Zr4SiC2(10-10) surface (space group P6_3/mmc, hexagonal) | DFT (r2SCAN) | surface formation energy 1.95 J m-2
zircon-type LuVO4 (space group I41/amd), temperature: 300 | hybrid DFT (HSE06) | phonon thermal conductivity in the direction of highest conductivity at room temperature from HSE06 Boltzmann transport calculations 7.39 W m⁻¹ K⁻¹ | direction-averaged LTC in the isotopically pure limit at room temperature (phonon BTE at the HSE06 level) 6.45 W m⁻¹ K⁻¹ | 4ph share of the total scattering rate of heat-carrying phonons at room temperature (HSE06 phonon BTE) 7.0 % | HSE06 BTE mean free path Λ50 at 50% thermal conductivity accumulation at room temperature 26.5 nm | a-axis lattice thermal conductivity at room temperature (BTE, HSE06) 5.97 W m⁻¹ K⁻¹ | b-axis lattice thermal conductivity at room temperature (HSE06, phonon BTE) 5.97 W m⁻¹ K⁻¹ [expt.: thermal conductivity = 9.77 W/(m K) (zircon type, along c)]
scandium gallium sulfide Sc2Ga2S (space group R-3m, rhombohedral) | r²SCAN, from the optical spectrum | Drude plasma frequency 4.58 eV
MnCo5Al4 (space group R-3m), (11-20) surface | DFT (r2SCAN) | vacuum work function 4.79 eV
InSbTe3 (space group R3m) | r²SCAN+rVV10 | frequency of the lowest-lying optical mode 38 cm⁻¹ | highest zone-centre phonon wavenumber with the longitudinal-optical (LO) correction 170 cm⁻¹
antiperovskite Ca3BiN | strained cells' stresses (r²SCAN) | longitudinal (P-wave) modulus fed into AMSET 128 GPa
Cu2BeGeTe4 (space group I-4, tetragonal) | Boltzmann equation in r²SCAN+rVV10 | coherence fraction κC/(κP + κC) at room temperature from r2SCAN BTE calculations 0.46 % | κph anisotropy ratio (max/min, 300 K, r2SCAN-BTE) 1.08 | lattice thermal conductivity along the least conductive direction at room temperature (BTE, r2SCAN) 11.99 W m⁻¹ K⁻¹ | average frequency-normalised phonon linewidth at room temperature (Boltzmann transport, r2SCAN) 0.93 % | lattice thermal conductivity (κxx + κyy + κzz)/3 at room temperature (r2SCAN, BTE) 12.66 W m⁻¹ K⁻¹
yttrium aluminum carbide Y3AlC (space group Pm-3m, cubic) | DFT (r2SCAN) | shear modulus of elasticity 70 GPa | Young's modulus (Y) 164 GPa
tondiite (Cu3Mg(OH)6Cl2), temperature: 300, grain: 50 | r²SCAN+U | four-phonon contribution to the total scattering rate of heat-carrying phonons at room temperature (BTE, r2SCAN+U) 14.0 % | r2SCAN+U BTE phonon MFP at 50% thermal conductivity accumulation at room temperature 33.3 nm | r2SCAN+U lattice thermal conductivity at room temperature for a grain size of 50 nm, normalized to the bulk value 60.2 %
β-indium(II) selenide | rev-vdW-DF2 | net spin moment 0.00 μB/atom
Ba2Ta2O7 (space group Cmcm) | hybrid DFT (HSE06) | HSE06 BTE mean free path Λ50 at 50% thermal conductivity accumulation at room temperature 6.8 nm | direction-averaged LTC in the isotopically pure limit at room temperature (phonon BTE at the HSE06 level) 3.38 W m⁻¹ K⁻¹ | 4ph share of the total scattering rate of heat-carrying phonons at room temperature (HSE06 phonon BTE) 7.5 %
iridium molybdenum oxide IrMoO6 (space group P2_1/c, monoclinic) | DFT (r2SCAN) | volume per atom 12.7 Å3/atom
potassium tellurate(IV) (space group P-3, trigonal), gap: HSE06, wavelength: 589, thickness: 500 | r²SCAN with independent particles and HSE06's gap, at 589 nm | n at 589 nm (for ħω < direct Eg) 1.73 | Δn at 589 nm (for hν < direct Eg) 0.108
titanium tantalum carbide TiTa5C3 (space group C2/m, monoclinic) | G0W0@r²SCAN | hot-electron lifetime at 2 eV (G0W0) 6.8 fs | λ_IMFP of electrons at an energy of 2 eV (G0W0) 1.9 nm | λ_IMFP of electrons at an energy of 5 eV (G0W0) 0.4 nm | inelastic lifetime τ of 2 eV holes in the G0W0 approximation 8.3 fs | inelastic scattering length of holes at 2 eV in the G0W0 approximation 1.7 nm
Ca2Ge3O8 (space group C2/m, monoclinic), temperature: 300 | DFT (r2SCAN) | c-axis lattice thermal conductivity at room temperature from the Boltzmann transport equation with r2SCAN 10.11 W m⁻¹ K⁻¹
SrSiO3 (space group P-1), (10-1) surface | DFT (r2SCAN) | surface formation energy 0.84 J m-2
mercury cadmium telluride HgCd2Te3 (space group Imm2, orthorhombic) | HSE06, with r²SCAN's spin-orbit correction | calculated energy gap of the photodiode's absorbing layer 0.86 eV
beryllium gallium oxide BeGa2O4 (space group P2_1/m, monoclinic) | harmonic phonons in HSE06 (as a correction to r²SCAN's) | average vibrational frequency calculated with the HSE06 hybrid functional 448.9 cm⁻¹ | ZPE (HSE06) 83.5 meV/atom | wavenumber of the softest cell-doubling phonon with the HSE06 hybrid functional (negative when imaginary) 54 cm⁻¹ | upper limit of the HSE06 phonon spectrum 917 cm⁻¹
C15 ScFe2 | DFT (r2SCAN) | red-green coordinate a* minus yellow-blue coordinate b* -3.1
chalcopyrite copper gallium ditelluride (space group I-42d, tetragonal) | HSE06 with spin-orbit coupling | calculated VBM–CBM gap 1.07 eV [expt.: band gap = 1.24 eV (chalcopyrite, direct)]
Ge2SbTe4 (space group C2/m) | r²SCAN+rVV10 | plasma energy along the a direction 3.21 eV | b-axis plasma energy ħω_p 2.92 eV | c-axis plasma frequency 2.71 eV | highest Drude plasma frequency along any direction 3.25 eV
Dy3Pd2Ga9 (space group Immm) | DFT (r2SCAN) | E_form -0.72 eV/atom
zirconium niobium carbide Zr4NbC5 (space group C2/m, monoclinic) | DFT (r2SCAN) | room-temperature resistivity 22.4 micro-ohm cm
strontium calcium oxide SrCa3O4 (space group Pm-3m, cubic) | DFT (r2SCAN) | E_form -3.11 eV/atom